Within r2SCAN + defect scattering theory, PtAl2 (Fm-3m) (remark: not checked against measurements; spin-orbit coupling would change it) is found to have a Δρ0/Δc for excess Pt incorporated as interstitial Pt, c in at.%, c → 0 of 6.52 micro-ohm cm.

Within RPBE + defect scattering theory, PtSi (Pnma) (remark: not checked against measurements; the crystal distorts easily, so it may depend on the cell) is found to have a Δρ0 per at.% excess Pt, Si-vacancy-compensated, dilute limit of 35.2 micro-ohm cm and a Δρ0 per at.% excess Si, Pt-vacancy-compensated, dilute limit of 73.2 micro-ohm cm.